DFT results

We ran rev-vdW-DF2 on an adlayer of acac on Al/Ir-terminated IrAl(110) (1.02 nm² cell, acac: acetylacetonate) (remark: not checked against measurements; the surface itself rearranges) and found that its adsorbate formation energy, averaged over all adsorbates at 2.9/nm², with respect to CH₄(g), H₂O(g) and H₂(g) is 3.93 eV. We ran rev-vdW-DF2 with HSE06 band edges on a substitutional indium impurity at the titanium site in anatase TiO₂ (chemical potentials referenced to the elemental phases) (remark: not checked against measurements) and found that its formation energy (E_F = E_g/2) is 6.38 eV and its defect charge state q (E_F at midgap) is -1 e. We ran optB88-vdW//rev-vdW-DF2 on Si adlayer on the Co(0001) surface (lateral cell area: 0.85 nm²) (remark: not checked against measurements) and found that its average formation energy per adsorbate with respect to SiH₄ and H₂ gases, 1.2 adsorbates/nm² is -0.50 eV, its average formation energy per adsorbate with respect to SiH₄ and H₂ gases, 11.8 adsorbates/nm² is -0.77 eV, its average formation energy per adsorbate with respect to SiH₄ and H₂ gases, 14.1 adsorbates/nm² is -0.68 eV and its average formation energy per adsorbate with respect to SiH₄ and H₂ gases, 18.8 adsorbates/nm² is -0.28 eV. We ran ωB97M-V without VV10//ωB97X-D3(BJ) on gaseous IrO2I (name: iododioxoiridium) and found that its dipole moment is 0.51 D. We ran r2SCAN on a substitutional arsenic impurity at the silicon site in beta-Si₃N₄ (spin-polarized, total moment 1 μB at charge state -2 and 0 μB at charge state -3) (remark: it has rearranged away from the named sites; one charge is never the lowest (negative U); such values missed their lab check) and found that its 0 K emission peak width (FWHM) for capture of a VBM hole by the -3 charge state is 0.56 eV. When a defect pair of a substitutional silicon impurity at the aluminum site and a substitutional magnesium impurity at the aluminum site in AlN (most favourable atomic arrangement for each defect charge) is calculated with r2SCAN (remark: not checked against measurements), the relaxation volume in charge state 0 is 1.0 Å³, the slope of the defect formation energy versus biaxial strain in the (001) plane (tensile positive) for charge state 0 is -35 meV/%, the minimum ∂E_form/∂ε over orientations, uniaxial tension along [100] with lateral relaxation, charge state 0 is -22 meV/% and the rate of change of the formation energy with uniaxial-stress tensile strain along [100], q = 0, highest value over orientations is -8 meV/%. When isobutene adsorbed on hydroxylated α-Al2O3(0001), with 15.3 bridging OH per nm² (molecular adsorption, coverage 0.73 nm⁻²) is calculated with ωB97M-V//r2SCAN+rVV10 (remark: not checked against measurements), the energy of adsorption, negative when adsorption is favorable is -0.54 eV. When oxygen interstitial in melt-quenched amorphous InGaZnO₄ (270 K/ps) (peroxo site, q = 0 geometry: d(O–Ga) = 1.95 Å, d(O–Zn) = 2.02 Å, d(O′–Zn) = 1.95 Å, d(O′–In) = 2.15 Å) is calculated with HISS (remark: a learned potential made the glass; not checked against measurements, and a related check on crystals missed; a single hole may be bound too weakly; one site in one model), the transition level ε(0/1-) measured down from the CBM is 1.00 eV, the transition level ε(1-/2-) measured down from the CBM is 1.77 eV, the transition level ε(0/1-) measured from the VBM is 2.42 eV and the transition level ε(1-/2-) measured from the VBM is 1.66 eV.